Computed values

vdW-DF2 gives Sc3Cu3Se4S2 [Cm] an energy of mixing from ScCuSe2 and ScCuS2 in the P3m1 structure of 3.891 meV/atom.

DFT-PBEsol predicts that a neutral P-on-Ga antisite defect (P_Ga) (site 7 of 7) in Ga7P2As4Sb [Cm] (42-atom cell, μ_i = μ_i(pure element)) has a formation energy of 2.32 eV.

DFT-PBEsol predicts that Pt2Ni [I4/mmm] has a formation energy of -0.06 eV per atom.

r2SCAN+rVV10 predicts that Ta-site Sc (Sc_Ta) in Cu3Au-type TaIr3 (1 of 8 replaced) has a density of states within about 0.4 eV of the Fermi level of 0.408 states/eV per atom.

GW (G0W0@PBEsol) predicts that a (100)-oriented surface of AlB2PAs2 [Imm2] (d_slab = 7.0 Å) has a calculated smallest direct gap of 1.480 eV.

DFT-HSE06 predicts that the (110) surface of Sc3Ir2Cu [P4/mmm] (6.7 Å film) has a work function of 3.93 eV.

HSEsol predicts that a (001)-oriented surface of FePt2 [I4/mmm] (d_slab = 11.3 Å) has a magnetic moment of 1.37 μB per atom.

DFT-PBEsol predicts that Nb4Mn4Ru4Al3Ga [P-43m] has a density of 8.655 g/cm³, a mean distance to the nearest neighbour of 2.609 Å, a lattice constant a of 6.036 Å, a mean distance from Ga to its 8 nearest neighbours of 2.620 Å and a mean distance from Al to its 8 nearest neighbours of 2.612 Å.

DFT-r2SCAN gives Br substituting for F in ScF3 [Pm-3m] (1 in 24) a substitution energy of 3.64 eV.

TASK predicts that a sheet of Te2Se [P63mc] (1 layer) has a calculated smallest direct gap of 1.465 eV.

DFT-PBEsol predicts that Mg substituting for Ag (site 3 of 3) in Ag5Cu2 [I4/mmm] (1 in 25) has a substitution energy of -0.68 eV.

r2SCAN+D4 predicts that a two-dimensional structure of Sb2SSe2 [R-3m] (1-layer) has a cleavage energy of 0.26 J/m².